Calculated properties

| formula | space group | system | functional | remark | result |
|---|---|---|---|---|---|
| interstitial Ti in Si-rich a-SiN:H (13 at.% H) | - | midgap Fermi level | DD-PBE0 on r2SCAN geometries | not checked against measurements; the glass is a bond-switching model; no lower charge was tried | energetically favoured charge state 0.00 e |
| gas-phase dissociative ionization e⁻ + Al(MeCp)Me2 → Al(MeCp)Me + CH3⁺ + 2 e⁻ | - | - | CCSD(T)//ωB97X-D3(BJ) | not checked against measurements | thermochemical threshold at 0 K 13.10 eV |
| reaction Ir(hfac)(CO)2* → Ir(CO)2* + hfac* on Ir(211) precovered with 5.5 H per nm² | - | 1.82 nm² cell, hfac: hexafluoroacetylacetonate | rev-vdW-DF2 | this method missed its lab check on clean surfaces' barriers | energy barrier for the surface reaction from the adsorbed initial state 0.27 eV; TS energy vs. gas-phase reactant -2.62 eV; TS energy shift, covered minus clean surface, gas-referenced 1.28 eV |
| Ga7AlAs8 | F-43m | O_As, ordered alloy, 16e site, first shell of 1 Al and 3 Ga atoms, mean neighbour distance 2.45 Å | r2SCAN with HSE06 band edges | spin-orbit coupling matters here, and is left out; this method missed its lab check | (+1/−1) level relative to the valence band maximum 0.89 eV; (+1/−1) level's depth below the conduction band minimum 0.59 eV |